First-principles data

pristine RuAl (110) facet, surface Ru atom (bonded to 6 Al and 4 Ru, and to N of the adsorbate; 0.1 Å above the adsorbate-free surface's top heavy atom) beside reacted Sn(NMe2)4 (split into C6H18N3Sn (on Al and Ru) and C2H6N (on Al and Ru)), at a coverage of 1.00/nm²; RPBE ΔSCF on r²SCAN+rVV10 geometries (remark: its lab check passed, but had no case like this; its calibration, in a metal, may not carry over; other products may be lower); core-level Ru 3d5/2 binding energy (from the Fermi level, calibrated to one measured line): 278.75 eV
a-InGaZnO₄ model prepared by cooling at 270 K/ps, O atom (bonded to 3 In and 1 Zn; 3.67 Å from the defect) at interstitial H (charge -1; as H on metal; nearest metals Zn at 1.7 Å, In at 1.8 Å, Zn at 2.9 Å, Ga at 3.2 Å and In at 3.4 Å); r²SCAN (remark: not checked against measurements; a learned potential made the glass; usually not the lowest form at this charge; includes a lasting rearrangement of the glass; without the cell's charged background, about 0.2 eV higher per unit of positive charge; with the core hole its sign may differ); initial-state O 1s binding-energy shift (relative to its element's mean in the defect-free film): -0.34 eV; initial-state O 1s binding-energy shift (relative to the same atom without the defect): -0.28 eV
beta-Ga₂O₃ [C2/m], substitutional arsenic on the gallium site, octahedral Ga site, +2 charge state, free-carrier scattering neglected, defect concentration 1×10²⁰ cm⁻³, directionally averaged; HSE06 (partly with r²SCAN force constants) + T-matrix and Boltzmann transport (remark: the same calculation in r2SCAN missed its lab check on dopants that give free carriers; the defect's scattering is probably a little low; probably a little high, from the phonon mesh); reduction of the lattice thermal conductivity at 300 K: 7.4 %; added thermal resistivity at 300 K: 4.9 m K/kW
free-standing (001) slab of monoclinic (P21/c) ZrO₂ with 6 cation layers, each surface carrying 4 added H₂O per 27 Å²; one-shot HSE06 on r²SCAN+rVV10 orbitals and geometries (remark: this method missed its lab check; some molecules are loosely bound and turn easily; sensitive to the arrangement of H; the k-mesh can miss a band edge); ionisation energy (from the bulk band edge, mean of both faces): 7.55 eV
Re3Ge7 [Cmcm], r2SCAN structure, axes a < b < c; r²SCAN; product ρλ of resistivity and mean free path (constant mean free path, along a): 38.0 ×10⁻¹⁶ Ω m²; product ρλ of resistivity and mean free path (constant mean free path, along b): 137 ×10⁻¹⁶ Ω m²; product ρλ of resistivity and mean free path (constant mean free path, along c): 154 ×10⁻¹⁶ Ω m²; product ρλ of resistivity and mean free path (constant mean free path, from the conductivity's mean over directions): 74.7 ×10⁻¹⁶ Ω m²
noncrystalline SiO₂ having OH at an areal density of 4.1 per nm², plus the surface species produced by O-H* + Ru(PhEt)(Et-chd) → O-Ru(PhEt)(Et-chd·H)*, reaction Ru(PhEt)(Et-chd·H)* + H2 → RuH(PhEt)* + Et-chd·H2, lateral cell area: 1.45 nm²; optB88-vdW//r²SCAN+rVV10 (remark: not checked against measurements; a higher saddle may lie on the way; a lower path may exist; one patch of a glass that a learned potential made; the precursor's own reaction is doubtful; the slab has a lower form); activation barrier (from the adsorbed state): 0.84 eV; transition-state energy (relative to the separated reactants): 0.73 eV
gaseous Cu(OMe)2, name: dimethoxocopper; ωB97M-V without VV10//ωB97X-D3(BJ) (remark: not checked against measurements); mean static electronic polarizability: 12.9 Å³
added oxygen atom in amorphous WSi₂, in one cell, at the highest saddle of the easiest endless path, with nearby atoms Si 1.71, Si 1.77, Si 1.96, W 2.58 Å away, without zero-point energy; r²SCAN (remark: not checked against measurements; the glass itself settled at a site, which makes this unsure; for H in metallic glasses such barriers are mostly above the measured ones; a learned potential made the glass); activation energy of diffusion: 2.15 eV
amorphous mixed oxide of indium, gallium and zinc in the atomic proportions 3:1:2, O atom (neighbours Ga at 1.83 Å (which has 4 O), Zn at 1.98 Å (4 O), In at 2.16 Å (5 O), In at 2.57 Å (5 O); 3.87 Å from the defect) at an O vacancy (charge +2; the missing O was bonded to 3 In and 1 Zn; nearest metals Zn at 1.9 Å, In at 2.3 Å, In at 2.4 Å, In at 2.6 Å and In at 3.4 Å); r²SCAN (remark: not checked against measurements; a learned potential made the glass; includes a lasting rearrangement of the glass; without the cell's charged background, about 0.2 eV higher per unit of positive charge; with the core hole its sign may differ); initial-state O 1s binding-energy shift (relative to its element's mean in the defect-free film): 0.35 eV; initial-state O 1s binding-energy shift (relative to the same atom without the defect): 0.59 eV
gas-phase reaction SnH3Et → SnH2Et + H; PBE0-D3(BJ); Sn-H distance to the leaving ligand in the reactant: 1.713 Å; total Wiberg-Mayer bond order to the leaving ligand: 0.95; relaxed force constant of the bond that breaks: 215 N/m; Bader charge on the leaving ligand in the reactant: -0.36 e; electronic dissociation energy to unrelaxed fragments: 322 kJ/mol
a free-standing (010) film of 6 cation layers cut from polar orthorhombic (Pca21) HfO2, polar axis c, with 1 × (3 O replaced by 2 N) on each face per 26 Å² cell; r²SCAN+rVV10 (remark: not checked against measurements); spacing between cation layers 1 and 2 (counted from the surface, mean of both faces): 2.289 Å; spacing between cation layers 2 and 3 (counted from the surface, mean of both faces): 2.670 Å; spacing between cation layers 3 and 4 (counted from the surface, mean of both faces): 2.331 Å
pristine AlN (101̄0) facet, C atom (in C3H9Si; bonded to 3 H and Si, and to Al of the surface) of the adsorbed product of the step SiMe3(NMe2) → SiMe3* + NMe2*, at a coverage of 1.08/nm²; HSE06 ΔSCF on r²SCAN+rVV10 geometries (remark: its lab check passed, but had no case like this; the product may have lower forms); core-level C 1s binding energy (from the vacuum level of the adsorbate-free surface, calibrated to one measured line): 289.70 eV
the gas-phase reaction [AlCl2(OMe)]2 → 2 AlCl2(OMe); a collision-limit estimate on r²SCAN-D4//PBE0-D3(BJ) (remark: not checked against measurements); log10 of an upper bound on the high-pressure rate constant in s⁻¹ (200 °C): -11.1; log10 of an upper bound on the high-pressure rate constant in s⁻¹ (300 °C): -5.5; log10 of an upper bound on the high-pressure rate constant in s⁻¹ (400 °C): -1.6
Ta [Im-3m], step along [1-10] on the (110) surface, unreconstructed, one layer high, from the vicinal (7 7 -2) surface with terraces 11.5 Å wide; LDA on rescaled PBEsol geometries (remark: such dipoles came out smaller than the few measured ones); step dipole moment per period (positive if it lowers the work function): 0.547 D
gaseous WCp2⁺, quartet, cation of: bis(cyclopentadienyl)tungsten; r²SCAN-D4//ωB97X-D3(BJ) (remark: the doublet is spin-contaminated, so the true gap may differ much); electronic energy of the doublet relative to the quartet: 0.46 eV
amorphous Si₃N₄ film surface with NH₂ and NH site densities of 4.3 and 4.3 nm⁻², respectively, H2O adsorbed on a full inhibitor layer of trichloro(propyl)silane (bound by Si(nPr)Cl3 + H* → SiC3H7Cl2* + HCl; 2.6 per nm²), lateral cell area: 1.16 nm²; transition-state theory on optB88-vdW//r²SCAN+rVV10 (remark: r2SCAN+rVV10 missed its lab check on layers' densities and losses; one patch of a glass that a learned potential made; the slab has a lower form); Arrhenius activation energy of molecular desorption (250 °C): 0.25 eV; log10 of the rate constant of molecular desorption in s⁻¹ (150 °C): 12.0; log10 of the rate constant of molecular desorption in s⁻¹ (250 °C): 12.6; log10 of the rate constant of molecular desorption in s⁻¹ (350 °C): 13.0
HF₂⁻-induced splitting of Sn(OH)₃-OSn(OH)₃ (SnO₂ model cluster) at its Sn–O bond under aqueous conditions, 3 additional explicit waters, etchant concentration 1 mol/L, via initial coordination of the entering group to the metal; r²SCAN-D4/SMD//B3LYP-D4 (remark: this method missed its lab check; the change with temperature is unreliable; the metal has fewer neighbors than in many solids, so may react far more easily than its film; the metal may hold too few waters; ωB97M-V's barriers on metals are below measured ones; forms with a further bridge, which can be much lower, were left out); log10 of the Eyring rate per bond in s⁻¹ (80 °C, 1 mol/L of etchant): 6.2
the reaction CH3N* → CH3* + N* on Si-terminated PtSi(011) (axes b < a < c); harmonic transition-state theory on optB88-vdW//rev-vdW-DF2 (remark: the same calculation in rev-vdW-DF2 missed its lab check on barriers; the surface itself rearranges); log10 of the forward rate constant in s⁻¹ (200 °C): -11.8; log10 of the forward rate constant in s⁻¹ (300 °C): -7.5; log10 of the forward rate constant in s⁻¹ (400 °C): -4.4; log10 of the backward rate constant in s⁻¹ (300 °C, per site at unit coverages): -8.7
hexagonal InN [P6₃mc], intrinsic I1 fault on the (0001) plane, in-plane biaxial strain of −2% (negative = compressive); r²SCAN; expansion normal to the fault: 0.012 Å; step in an electron's potential energy across the fault (going towards the cation face): -0.068 eV
reaction HiPr-amd* → iPr-amd* + H* on Cu(111), HiPr-amd: N,N'-diisopropylacetamidine, iPr-amd: N,N'-diisopropylacetamidinate; RPBE//rev-vdW-DF2 (remark: not checked against measurements); reaction energy (each species adsorbed separately): 0.55 eV
Si(111), with one H on each top Si atom, etch step (*Si)SiBr3 + Br2(g) → *SiBr + SiBr4(g) (Br2 breaking the last Si-Si back bond), 1.15 nm² cell; transition-state theory on HSE06-D3(BJ)//r²SCAN+rVV10 with a ωB97M-V cluster correction (remark: r2SCAN+rVV10 missed its lab check on barriers; a lower path may exist); log10 of the rate of crossing the barrier in s⁻¹ (from the gas at 1 Torr, per free site, 25 °C): -25.0; log10 of the rate of crossing the barrier in s⁻¹ (from the gas at 1 Torr, per free site, 250 °C): -13.4; log10 of the rate of crossing the barrier in s⁻¹ (from the gas at 1 Torr, per free site, 600 °C): -7.1; log10 of the rate constant of crossing the barrier in s⁻¹ (from the adsorbed state, 25 °C): -20.5; log10 of the rate constant of crossing the barrier in s⁻¹ (from the adsorbed state, 250 °C): -6.4; log10 of the rate constant of crossing the barrier in s⁻¹ (from the adsorbed state, 600 °C): 1.1
the reaction SiHF2* → SiHF* + F* on Ni/Si-terminated NiSi(010) (axes b < a < c); RPBE//rev-vdW-DF2 (remark: not checked against measurements); reaction energy (each species adsorbed separately): -0.46 eV
cubic W [Pm3̄n], bound vacancy–oxygen pair, the lowest of the inequivalent W sites, vacancies in equilibrium, under 1 bar each of H2O and H2, if no compound forms; r²SCAN+rVV10 on rescaled r²SCAN geometries (remark: not checked against measurements); log10 of the solubility in O atoms per host atom (100 °C): -55.2; log10 of the solubility in O atoms per host atom (400 °C): -31.2; log10 of the solubility in O atoms per host atom (800 °C): -20.0
tetragonal WSi₂ [I4/mmm], freestanding 0.68 nm thick membrane with (110) surface orientation, made, 3 atomic planes, ordered array of 5.6 H adatoms per nm² on the upper surface, at 300 K, current flow in the [11̄1̄] direction; PBEsol + non-self-consistent spin-orbit coupling on rescaled r²SCAN geometries (remark: not checked against measurements); ballistic conductance per width: 5.64 G₀/nm; ballistic conductance per cross-sectional area: 0.641 ×10¹⁵ S/m²; ratio to the bulk's ballistic conductance per area: 3.92; ratio to the bulk's conductivity (at the same constant relaxation time): 1.70; ratio to the clean film's ballistic conductance (along the same crystal direction): 0.830
gas-phase dissociation TiPhCl3 → TiCl3 + Ph; B2GP-PLYP-D3(BJ)//ωB97X-D3(BJ) (remark: not checked against measurements); bond dissociation energy at 0 K: 2.93 eV
sinoite (Si₂ON₂), substitutional antimony on the silicon site; r²SCAN with HSE06 band edges (remark: a charge may not be stable; an unsure finite-size correction; the carriers may be the host's own; the host's gap may be too narrow; this method missed its lab check); transition level above valence band (-3/-4): 6.39 eV; transition level below conduction band (-3/-4): 0.23 eV
4H-SiC [P63mc], W migration by the interstitial mechanism, path: the lowest for long-range travel within one plane, charge 0; r²SCAN (remark: a rival form or path lies close; not checked against measurements); lowest principal value of the saddle's elastic dipole less the ground state's orientation average (positive if it expands the crystal): -7.9 eV; middle principal value of the saddle's elastic dipole less the ground state's orientation average (positive if it expands the crystal): 5.6 eV; highest principal value of the saddle's elastic dipole less the ground state's orientation average (positive if it expands the crystal): 28.3 eV
neutral Sn atom interacting with a neutral Ba atom in vacuum, head-on impact, CM-frame energies, lowest electronic state obtained; scalar-relativistic CCSD(T) (remark: not checked against measurements); distance of closest approach (at 1 eV): 2.419 Å; distance of closest approach (at 3 eV): 2.216 Å; distance of closest approach (at 10 eV): 1.932 Å; distance of closest approach (at 30 eV): 1.637 Å; distance of closest approach (at 100 eV): 1.297 Å; distance of closest approach (at 300 eV): 1.015 Å
H interstitial at the interface of coherently strained Si₀.₅Ge₀.₅ on Si(001), Δz = 6.8 Å into Si from interface 1, 2 Si bonded in the +1 state, 1 Si in the -1 state; TASK (remark: one site in one model; the same calculation in HSE06 missed its lab check); transition level above valence band of Si0.5Ge0.5 (+1/-1): 0.17 eV
reaction Rh(acac)(cod)* + O* → Rh(cyclo[CH2CH2CHCHCH2CHCHCH])(acac)* + OH* on Rh(111), acac: acetylacetonate, cod: 1,5-cyclooctadiene; r²SCAN+rVV10//rev-vdW-DF2 (remark: this method puts whole depositions too far uphill; the slab's lower magnetic state isn't used); reaction energy (each species adsorbed separately): -0.14 eV
perovskite SrHfO3 with 2 Ga for Hf and 1 O vacancy in 8 formula units, lowest arrangement found, stress-free, space group Amm2, pseudocubic axes a ≤ b ≤ c; GGA-PBEsol (remark: the same calculation in PBEsol on the r2SCAN+rVV10 structure missed its lab check; its symmetry isn't settled); optical permittivity along a: 4.41; optical permittivity along b: 4.41; optical permittivity along c: 4.28
OH-for-Se substitution in a free-standing octahedral (1T) PtSe₂ monolayer; r²SCAN+rVV10 (remark: not checked against measurements); formation energy when neutral (from O2 gas, H2 gas and solid Se): -0.49 eV